crystal, system, method, net spin on all the As atoms [electrons], net spin on all the Ga atoms [electrons], net spin on all the W atoms [electrons]
GaAs (gallium arsenide), "W in an interstitial position, net charge +2, S = 1 spin state, roughly trigonal (C_3v)", PBEsol on HSE06 geometries, 0.59, 0.23, 1.18